DFT results

(111) surface of copper, initially bare, with 1.5 oxygen atoms added per square nanometer, recoil ejection of Cu from the surface, kick along the outward normal to Cu, 9 Cu-Cu and 1 Cu-O bonds to the surface, 1.09 Å below the highest atom, 0.66 nm² cell at 0 K / r²SCAN molecular dynamics (remark: not checked against measurements) / estimated kinetic energy remaining in the outward motion of Cu once free of the surface, given a recoil of 6.243 eV 0.14 eV / estimated kinetic energy remaining in the outward motion of Cu once free of the surface, given a recoil of 6.683 eV 0.87 eV / estimated kinetic energy remaining in the outward motion of Cu once free of the surface, given a recoil of 7.546 eV 2.00 eV